Simulation summary

4H-ZnS [P63mc], In substituting for Zn (site 1 of 2), 1 in 16; DFT (LDA) (remark: doubtful: the moment doesn't fit the electron count, so bands are partly filled on this k-mesh); net spin moment of the cell 0.666 μB; largest spin moment on one atom 0.159 μB
Pb5Sn3Se8 [P2/m], neutral Se vacancy (site 3 of 5), 32-atom cell; DFT-PBE (remark: doubtful); net spin moment of the cell 0.000 μB
sulfur [P3221], substitutional iodine dopant, 1 in 27; DFT-PBE; net spin moment of the cell 0.999 μB; largest spin moment on one atom 0.178 μB
ScY2AlN4 [P-42m], neutral Sc vacancy, 32-atom cell; DFT-PBE; net spin moment of the cell 2.958 μB; largest spin moment on one atom 0.576 μB
GeN4Si2 [Pm], neutral vacancy on the silicon sublattice (site 4 of 4), 28-atom cell; DFT-PBEsol (remark: doubtful: the moment doesn't fit the electron count, so bands are partly filled on this k-mesh); net spin moment of the cell 2.99 μB; largest spin moment on one atom 0.580 μB
cesium triiodide [Pnma], tellurium on the iodine site (4-fold site), 1 in 24; DFT-r2SCAN; net spin moment of the cell 1 μB; largest spin moment on one atom 0.251 μB
Cl5KSn2 [I4/mcm], indium on the tin site, 25% In; LAK; net spin moment of the cell 1 μB; largest spin moment on one atom 0.421 μB
bismuth selenoiodide [Pnma], tellurium on the iodine site, 1 in 8; r2SCAN+D3(BJ); net spin moment of the cell 0.998 μB; largest spin moment on one atom 0.434 μB